DFT results

According to PBE0-D3(BJ)//ωB97X-D3(BJ), the gas-phase dissociative ionization e⁻ + GaCpCl2 → GaCl2 + Cp⁺ + 2 e⁻ (remark: not checked against measurements) has a thermochemical threshold energy at 0 K of 10.82 eV. At the PBE0-D3(BJ)//ωB97X-D3(BJ) level, the polar dissociation of an isolated CaCl<sub>2</sub> molecule to CaCl⁺ and Cl⁻ by electron impact (remark: not checked against measurements) shows a thermochemical threshold energy at 0 K of 7.32 eV. According to PBE0-D3(BJ)//ωB97X-D3(BJ), the gas-phase ion-pair formation e⁻ + ScCp3 → ScCp2⁺ + Cp⁻ + e⁻ (remark: not checked against measurements) has a thermochemical threshold energy at 0 K of 6.33 eV. According to B2GP-PLYP-D3(BJ)//ωB97X-D3(BJ), the reaction Zr(NH<sub>2</sub>)<sub>2</sub>(g) + e⁻ → Zr(NH<sub>2</sub>)⁻(g) + NH<sub>2</sub>(g) (remark: not checked against measurements; a ground state's spin is unsure; spin-contaminated) has a thermochemical threshold energy at 0 K of 3.87 eV. According to ωB97M-V//ωB97X-D3(BJ), the gas-phase reaction e + HOF → OF + H⁺ + 2e (remark: not checked against measurements) has a thermochemical threshold energy at 0 K of 17.59 eV. According to B2GP-PLYP-D3(BJ)//ωB97X-D3(BJ), the gas-phase dissociative ionization e⁻ + BMe(OH2) → BMe⁺ + H2O + 2 e⁻ (remark: not checked against measurements) has a thermochemical threshold energy at 0 K of 8.80 eV. At the PBE0-D3(BJ)//ωB97X-D3(BJ) level, the gas-phase ion-pair formation e⁻ + PHF → PH⁺ + F⁻ + e⁻ (remark: not checked against measurements) shows a thermochemical threshold energy at 0 K of 11.64 eV. According to CCSD(T)//ωB97X-D3(BJ), the gas-phase dissociative electron attachment e⁻ + Al(vinyl)2 → Al(vinyl) + C2H3⁻ (remark: not checked against measurements) has a thermochemical threshold energy at 0 K of 1.54 eV.